Calculated properties

wurtzite InSb was studied in PBEsol+D3(BJ), where its lowest optical phonon frequency at Γ (imaginary shown as negative) equals 23.13 1/cm. the Hf-Ag compound HfAg<sub>5</sub> (P4/mmm) was studied in DFT-r2SCAN, where its lowest optical phonon frequency at Γ (imaginary shown as negative) equals 53.74 1/cm. Within DFT-r2SCAN, HfTeCl<sub>2</sub> (R3m) is found to have a lowest optical phonon frequency at Γ (imaginary shown as negative) of 86.33 1/cm. Within DFT-PBEsol, titanium tantalum cobalt silicide (TiTaCo<sub>2</sub>Si<sub>2</sub>) (Amm2) (-1.2% biaxial strain parallel to (010)) is found to have a lowest optical phonon frequency at Γ (imaginary shown as negative) of 104.1 1/cm. Experiment gives unstrained Sc2Ge2O7 (C2/m) a refractive index of 1.847. thortveitite-type Sc<sub>2</sub>Ge<sub>2</sub>O<sub>7</sub> (C2/m) (+3% biaxial strain parallel to (100)) was studied in DFT-PBEsol, where its lowest optical phonon frequency at Γ (imaginary shown as negative) equals -70.61 1/cm, its mean high-frequency relative permittivity equals 3.890 and its static refractive index n(0) averaged over directions equals 1.972. Within DFT-r2SCAN, Cu<sub>3</sub>Al<sub>3</sub>SiSe<sub>8</sub> (P-4) is found to have a lowest optical phonon frequency at Γ (imaginary shown as negative) of 57.70 1/cm. rubidium lithium zirconium fluoride (RbLiZrF<sub>6</sub>) (P312) was studied in DFT-PBEsol, where its lowest optical phonon frequency at Γ (imaginary shown as negative) equals 62.20 1/cm, its mean high-frequency relative permittivity equals 2.022, its static refractive index n(0) averaged over directions equals 1.422 and its birefringence n<sub>∥</sub> − n<sub>⊥</sub> relative to the optic axis equals -0.021. the Mg-Sc-Ni compound Mg<sub>2</sub>Sc<sub>2</sub>Ni (I4/mmm) (-1% biaxial strain parallel to (001)) was studied in DFT-PBEsol, where its lowest optical phonon frequency at Γ (imaginary shown as negative) equals 118.4 1/cm. Within HISS, Ge<sub>2</sub>C (I-4m2) is found to have a lowest optical phonon frequency at Γ (imaginary shown as negative) of 112.5 1/cm. In<sub>3</sub>NAs<sub>2</sub> (I-4m2) was studied in DFT-r2SCAN, where its lowest optical phonon frequency at Γ (imaginary shown as negative) equals 44.86 1/cm. Sc<sub>2</sub>FeCuCo<sub>4</sub>C<sub>2</sub> (I4/mmm) (at p = 4 GPa) was studied in DFT-HSE06, where its lowest optical phonon frequency at Γ (imaginary shown as negative) equals 86.34 1/cm. TaNiAs (P63/mmc) was studied in DFT-r2SCAN, where its lowest optical phonon frequency at Γ (imaginary shown as negative) equals 72.63 1/cm. Within DFT-PBEsol, potassium lithium tin telluride (K<sub>2</sub>Li<sub>2</sub>SnTe<sub>4</sub>) (Fmm2) (+3.6% biaxial strain in (001), no Poisson relaxation) is found to have a lowest optical phonon frequency at Γ (imaginary shown as negative) of 41.56 1/cm. the Ca-Y-Ir-Ga compound CaYIr<sub>2</sub>Ga (Imm2) was studied in PET-MAD-S 1.6 (machine-learned potential), where its lowest optical phonon frequency at Γ (imaginary shown as negative) equals 84.69 1/cm. Within DFT-PBEsol, scandium palladium oxide (Sc<sub>3</sub>PdO) (I4/mcm) is found to have a lowest optical phonon frequency at Γ (imaginary shown as negative) of -50.50 1/cm. Within DFT-PBEsol, wurtzite ZnS (P6<sub>3</sub>mc) (under +2.25% shear between [1-100] and [0001]) is found to have a lowest optical phonon frequency at Γ (imaginary shown as negative) of 68.75 1/cm. strontium tantalum oxide (SrTa<sub>2</sub>O<sub>6</sub>) (C2/m) was studied in DFT-PBEsol, where its lowest optical phonon frequency at Γ (imaginary shown as negative) equals 102.5 1/cm, its lattice thermal conductivity (κ<sub>xx</sub> + κ<sub>yy</sub> + κ<sub>zz</sub>)/3 at room temperature equals 6.522 W/(m·K) and its Tr(κ<sub>L</sub>)/3 at room temperature with zero isotopic mass variance equals 6.532 W/(m·K). ZnVF6 (R-3m) was studied in DFT-PBEsol, where its lowest optical phonon frequency at Γ (imaginary shown as negative) equals -134.8 1/cm. Within MACE-MPA-0 (machine-learned potential), the Ru-Zn-Ga-Sn compound Ru<sub>6</sub>ZnGaSn<sub>4</sub> (P6/mmm) is found to have a lowest optical phonon frequency at Γ (imaginary shown as negative) of -93.20 1/cm. CdV2O6 (C2/m) (on the lattice of ZnV2O6) was studied in DFT-PBEsol (remark: doubtful), where its lowest optical phonon frequency at Γ (imaginary shown as negative) equals 78.75 1/cm. chromium boride (CrB<sub>3</sub>) (R-3m) was studied in DFT-PBEsol, where its lowest optical phonon frequency at Γ (imaginary shown as negative) equals 286.0 1/cm. SrPtSn2Si (I4mm) was studied in DFT-r2SCAN, where its lowest optical phonon frequency at Γ (imaginary shown as negative) equals 83.23 1/cm. Mn2PtGe (P4/mmm) (-3.6% uniaxial strain along [100]) was studied in HSE12, where its lowest optical phonon frequency at Γ (imaginary shown as negative) equals 90.56 1/cm. francium thallium gallium chloride (Fr<sub>2</sub>TlGaCl<sub>6</sub>) (Fm-3m) was studied in DFT-r2SCAN, where its lowest optical phonon frequency at Γ (imaginary shown as negative) equals 33.78 1/cm, its mean high-frequency relative permittivity equals 3.286, its static refractive index n(0) averaged over directions equals 1.813 and its birefringence n<sub>∥</sub> − n<sub>⊥</sub> relative to the optic axis equals 0.000.